Q: What does ωB97M-V/C-PCM//B3LYP-D4 give for the aqueous cleavage of the Si-Si bond of Si(AsH2)(SiH3)(OH)-SiH3 (a cluster model of silicon with arsenic) by water (+3 explicit H2O, pure H2O, direct, no adduct) (remark: this method missed its lab check)?
A: The free energy of the pre-reaction complex with respect to the isolated reactants at 25 °C is 15.9 kJ/mol, the free-energy barrier from the infinitely separated reactants to the first TS at 25 °C (Si–O bond formation, Si–Si bond rupture and H transfer) is 119.9 kJ/mol, the relative free energy of the post-cleavage intermediate carrying a new group on its center (25 °C, sum of isolated reactants set to zero) is 106.9 kJ/mol and the ΔGPC relative to isolated reactants (T = 25 °C) is -78.0 kJ/mol.